DFT results

sulvanite Cu3NbTe4; an optimally tuned hybrid (PBE-based); tuned share of exact exchange at short range: 23.3 %; spread of the Wannier function that it's tuned on: 3.36 Å²